HSE06 on r2SCAN+rVV10 geometries predicts that an unsupported (001) nanosheet comprising 6 cationic layers of m-Hf0.5Zr0.5O2 (P21/c) (Hf and Zr in alternate planes, with 1 H2O taken up on each face per 27 Å² cell) (remark: not checked against measurements) has an energy relative to the bulk monoclinic (P21/c) phase and free H2O at 0 K of 118.3 meV per cation and an energy of the crystal that it was cut from relative to the bulk monoclinic (P21/c) phase of 0.1 meV per cation.